DFT results

| compound | space group | case | functional | remark | ionization energy [eV] | lab value |
|---|---|---|---|---|---|---|
| ordered AlTe0.5Se0.5 | - | antimony substitutional on selenium (SbSe) in a sheet, 1 out of 9 | WC | doubtful | 4.91 | - |
| orthorhombic AlAsIn2P2(100) surface | No. 44 | 4.2 Å thin film | r2SCAN meta-GGA | - | 5.75 | - |
| monoclinic HfO4Sn(001) surface | No. 14 | 10.7 Å thin film | r2SCAN meta-GGA | - | 6.97 | - |
| cubic potassium tetrathioantimonate (K3SbS4) | No. 217 | (001) surface, 7.7 Å thin film | PW91 | - | 5.57 | - |
| Hf2ZrS6 | - | sheet | GGA-PBEsol | - | 6.34 | - |
| trigonal ordered Ga0.5Al0.5N(11-20) surface | No. 156 | 7.8 Å thin film | DFT-LDA | - | 5.94 | - |
| 3R-MoSSe | No. 160 | isolated sheet, 3L | DFT-LDA | doubtful | 5.93 | - |
| monoclinic ordered WSe1.5Te0.5 | No. 12 | isolated sheet, 2L | PBE+D3(BJ) | - | 4.44 | - |
| InGaSe2 | R3m | sheet, 1 layer | PBEsol+D3(BJ) | doubtful | 5.80 | - |
| TiO2 | Pnma | (010) surface, 7.4 Å film | HSE06 hybrid DFT | - | 8.78 | TiO2 (phase not stated): ionisation energy = 7.3 eV |
| Y2O3 | R-3c | (0001) surface, 7.5 Å film | GGA-PBE | - | 3.99 | - |
| tetragonal zirconium(IV) oxide(100) surface | - | 7.2 Å thin film | GGA-PBE | - | 6.01 | - |
| zinc-blende gallium monoarsenide(110) surface | - | 10.1 Å thin film | LAK | - | 5.23 | ionisation energy = 5.5 eV (zinc blende, single crystal, (110) face, cleaved in UHV) |
| α-quartz silicon(IV) oxide(0001) surface | No. 154 | 5.5 Å thin film | rSCAN | - | 8.65 | SiO2 (amorphous): ionisation energy = 9.4 eV |
| zinc-blende aluminium arsenide(110) surface | No. 216 | 4.0 Å thin film | PBE+D3(BJ) | - | 5.80 | AlAs (F-43m): ionisation energy = 6 eV |
| trigonal magnesium germanium nitride (MgGeN2) | No. 156 | (11-20) surface, 4.9 Å thin film | HSE06@PBE | - | 6.08 | - |
| trigonal ordered Ga0.75Al0.25As(11-20) surface | No. 156 | 4.0 Å thin film | WC | - | 5.53 | - |
| trigonal CaCd2P2(11-20) surface | No. 164 | 8.6 Å thin film | GGA-PBE | - | 4.35 | - |
| tetragonal HfO6Sr2Ti(100) surface | No. 87 | 8.4 Å thin film | GGA-PBE | - | 6.20 | - |
| orthorhombic ordered Si0.5Ge0.5(010) surface | No. 44 | 19.4 Å film with H-terminated surfaces | GGA-PBEsol | - | 4.26 | - |
| trigonal ordered InAs0.5P0.5(11-20) surface | No. 156 | 6.3 Å thin film | GGA-PBEsol | - | 5.37 | - |
| trigonal lithium zirconium nitride (Li2ZrN2) | No. 164 | (10-11) surface, 7.5 Å thin film | r2SCAN meta-GGA | - | 3.43 | - |
| Ge2Si3 | C2/m | (001) surface, 5.3 Å film, hydrogen-capped | GGA-PBEsol | - | 5.43 | - |
| beta-Ge3N4 | P63/m | (0001) surface, 4.6 Å film | GGA-PBEsol | - | 6.14 | - |